DFT results

Crystal & Space group & Method & Lowest ω_opt(Γ) (< 0 if imaginary) [cm⁻¹] \\
\hline
GaSn2Bi & #122 & MACE-MPA-0 (machine-learned potential) & 26.94 \\
Ba2Au2SnAs & P-6m2 & MACE-MPA-0 (machine-learned potential) & 41.61 \\